1. amorphous InGaZnO4 quenched at 270 K/ps, Ga atom (with a share of the trapped electrons; neighbours O at 1.85, 1.92 and 1.95 Å; nearest metal In at 2.62 Å; 2.16 Å from the defect) at an O vacancy holding one H (charge -1; as H on metal; the missing O was bonded to 1 In, 1 Ga and 2 Zn; nearest metals Zn at 1.8 Å, In at 2.0 Å, Ga at 2.2 Å, Zn at 2.3 Å and In at 3.4 Å): HSE06 ΔSCF on r2SCAN geometries (remark: not checked against measurements; a learned potential made the glass; it may ionize in a larger cell; metals trap two of the electrons, and in HSE06 such forms are almost never as stable as charge +1; includes a lasting rearrangement of the glass; without the cell's charged background, about 0.2 eV higher per unit of positive charge) Ga 2p XPS binding energy shift vs. the mean over Ga atoms in the defect-free film -0.67 eV
2. amorphous SiO2 of low density, one Xe atom, at one cell's lowest site, centred 3.72 Å from the nearest atom of the undisturbed glass, closest contact Xe to O 3.74 Å: rev-vdW-DF2 on r2SCAN+rVV10 geometries (remark: not checked against measurements; the glass is a bond-switching model) E_sol (vs. free gas, < 0 if bound) -0.33 eV
3. amorphous HfO2 with 6.7 OH per nm², C atom (bonded to O and 2 C; one of 2 alike) of intact adsorbed acetylacetone (enol), coverage 0.84 per nm²: r2SCAN+rVV10 (remark: one small patch, and a learned potential made the glass) r(C-O) 1.27 Å, shortest C–C bond length 1.42 Å, C-C bond length (max) 1.49 Å, height above the topmost non-hydrogen atom of the adsorbate-free surface -0.7 Å
4. Ru(0001) with one hcp-bound O atom per four top-layer Ru atoms (2×2 periodicity), C atom (bonded to 2 H, N and C; C-N 1.41 Å, C-C 1.52 Å) of intact adsorbed trimethyl(pyrrolidino)silane, θ = 0.99 nm⁻²: PBEsol ΔSCF on r2SCAN+rVV10 geometries (remark: its lab check passed, but had no case like this) C 1s XPS peak position on a Fermi-referenced binding-energy scale calibrated with one measured line 285.08 eV